First-principles data

polar orthorhombic (Pca21) ZrO2 with Sr on 3.12% of the cation sites and Mo on 3.12% of the cation sites, stress-free, one quasi-random Zr30SrMoO64 cell, uniform polarization reversal with oxygen crossing the cation planes, through Pbcm by r²SCAN (remark: not checked against measurements) → switching barrier E_b 137.2 meV per formula unit, energy of the switched state referenced to the as-built state, dopants staying on the same sites 0.1 meV per formula unit, half of the polarisation reversal 2P_s along the c-axis 71.7 μC/cm²